Calculations on zirconium at the lanthanum position complexed with interstitial oxygen in hexagonal lanthanum oxide (charge -1, C3 but nearly C3v symmetry, local vibrational mode: the 2nd highest of 2, mostly of atoms other than the defect's O) with PBEsol at r²SCAN's lattice (remark: its lab check passed, but had no case like this) yield a mode frequency (harmonic) of 593 cm-1.
With ωB97M-V//r²SCAN+rVV10, we obtain for a full inhibitor layer of (dimethylamino)trimethylsilane (bound by SiMe3(NMe2) + H* → SiC3H9* + C2H7N) on amorphous WO$_3$ surface bearing 4.1 OH groups per square nanometer, a model of the native oxide on W metal (in-plane cell area 1.46 nm², areal density of 2.7 molecules/nm²) (remark: r2SCAN+rVV10 missed its lab check on layers' densities and losses; one patch of a glass that a learned potential made; sensitive to the site) a mean ΔE$_r$ per molecule of -0.99 eV and an adsorption reaction energy of the weakest-bound molecule in the layer (negative = exothermic) of -0.41 eV.
Calculations on gaseous Ru(C2Me2)(CO)2 (name: (2-butyne)dicarbonylruthenium) with ωB97M-V//ωB97X-D3(BJ) (remark: not checked against measurements) yield an adiabatic IP (cation undergoes rearrangement) of 6.93 eV.
With r2SCAN meta-GGA, we obtain for cobalt at the rhodium position in rhodium aluminide (Pm-3m) (remark: not checked against measurements; it's magnetic in only some functionals) a defect formation energy relative to the lowest-energy Co site at the Rh-rich limit where a native defect becomes spontaneous of 1.05 eV, a defect formation energy relative to the lowest-energy Co site at the Al-rich limit where a native defect becomes spontaneous of 0.00 eV and an E$_f$ − E$_f$,min for Co sites at mid-range chemical potentials of 0.00 eV.
With HSE06 on r²SCAN geometries, we obtain for an O atom (bonded to 2 In and 2 Zn; 3.37 Å from the defect) at an O vacancy holding two H (charge +2; as one H on metal and a hydroxyl; the missing O was bonded to 3 In; nearest metals In at 2.1 Å, In at 2.2 Å, In at 2.9 Å, Zn at 3.5 Å and In at 3.6 Å) in indium zinc oxide (amorphous, 1 In per 5 Zn) (remark: such values missed their lab check; a learned potential made the glass; the sign means little, as η is near 1) an oxygen-17 quadrupolar coupling C_Q of 1.03 MHz.
Calculations on the Lomer dislocation in aluminum arsenide (F-43m) (Burgers vector 1/2⟨110⟩, line along ⟨110⟩, glide plane (001), core structure: 5/7 ring, dipole array with cores 20 Å apart) with r2SCAN meta-GGA (remark: not checked against measurements; the crystal between the cell's cores is strongly sheared) yield a minimum bond angle at the As core of 93 °, an upper limit of the bond-angle range at the As core of 127 °, a min. ΔV$_{Voronoi}$/V$_{bulk}$, As core of -10.4 % and a maximum Voronoi volumetric strain of an atom at the As core, relative to bulk of 16.8 %.
With r²SCAN on HSE06 geometries, we obtain for a hafnium vacancy defect complexed with an interstitial hydrogen atom in hafnon (hafnium silicate) (charge 0, spin 1/2, about C1 symmetry, nucleus: O with 1 Si at 1.63 Å and 2 Hf at 2.11 to 2.29 Å, 2.82 Å from the atom with the most spin) (remark: this charge is never the stable one) a nuclear quadrupole coupling constant of ¹⁷O of 2.79 MHz and an integrated spin magnetization in the atom's Voronoi volume of 0.029 electrons.
Calculations on an O atom (bonded to C, and to Al of the surface) of intact adsorbed EtCOOH on clean α-Al$_2$O$_3$(0001) (surface coverage 0.73 nm⁻²) with PBEsol ΔSCF on r²SCAN+rVV10 geometries (remark: at best metastable, as a reacted form is lower; less sure, as electrons probably drifted into a level that the hole pulls down) yield an O 1s BE (vs. E$_{vac}$ of the adsorbate-free surface, one-point calibration to experiment) of 539.37 eV and an O 1s binding energy shift relative to the substrate peak of 3.91 eV.
Calculations on fluorine at the oxygen position complexed with nitrogen at the oxygen position in cubic yttrium oxide (energetically preferred configuration in each charge state) with DD-r²SCAN (remark: the pair may not be bound; the supercell may bias an open shell's anisotropy; not checked against measurements) yield a lowest eigenvalue of the elastic dipole tensor in charge state +3, with the Fermi level at the VBM (positive for lattice expansion) of 1.6 eV, an intermediate principal double-force moment of the defect (elastic dipole, positive = expansive), charge +3, Fermi level at the top of the valence band of 7.2 eV and a largest principal value of the elastic dipole tensor in charge state +3 with the Fermi level at the VBM (positive for lattice expansion) of 12.6 eV.
With HSE06 on r²SCAN geometries, we obtain for an O atom (bonded to 1 In and 3 Zn at 2.00 to 2.08 Å) in amorphous indium gallium zinc oxide with an atomic ratio of In:Ga:Zn = 1:1:2 (melt-quench model no. 4, without defects) (remark: such values missed their lab check; a learned potential made the glass) an oxygen-17 quadrupolar coupling C_Q of -1.22 MHz.
With r²SCAN+rVV10, we obtain for one N2 molecule in non-crystalline SiOCN with 11 atom % H (represented by Si$_{40}$O$_{40}$N$_{18}$C$_{10}$H$_{14}$) (lowest-energy site in one cell, centered 2.8 Å from the nearest atom of the pristine glass, shortest contact N–H 2.56 Å) (remark: not checked against measurements; the glass is a bond-switching model; for the intact gas, which may also react with the glass) a ΔE$_{sol}$ (free gas → dissolved state, negative if exothermic) of -0.30 eV and a ZPE correction to E$_{sol}$ of 0.02 eV.
With r²SCAN+rVV10, we obtain for tetragonal (P42/nmc) HfO$_2$ doped with 12.5 at.% Ti (cation basis) (on a (111) polar-phase template at 0% epitaxial strain, in its own energetically favored orientation, one Hf$_{28}$Ti$_4$O$_{64}$ quasirandom configuration) (remark: the tetragonal cell is distorted, and is tetragonal only on average) a CN_eff(Ti) of 4.7, a d$_{mean}$(Ti), bond length of 1.906 Å, a CN_eff(Hf) of 6.5, a d$_{mean}$(Hf), bond length of 2.124 Å, a CN_eff(O) of 3.1 and a d$_{mean}$(O), bond length of 2.093 Å.